Compound & Space group & System & Method & Complex binding energy for (C$_{O}$–Ga$_{Zr}$)$^{+2}$ formed from C$_{O}^{+3}$ + Ga$_{Zr}^{-1}$ (energy released on pairing) [eV] & Complex binding energy for (C$_{O}$–Ga$_{Zr}$)$^{+1}$ formed from C$_{O}^{+2}$ + Ga$_{Zr}^{-1}$ (energy released on pairing) [eV] & Complex binding energy for (C$_{O}$–Ga$_{Zr}$)$^{-3}$ formed from C$_{O}^{-2}$ + Ga$_{Zr}^{-1}$ (energy released on pairing) [eV] \\
\hline
monoclinic ZrO$_2$ & P2$_1$/c & C$_{O}$–Ga$_{Zr}$ center & DFT-HSE06 & 2.51 & 2.36 & 0.27 \\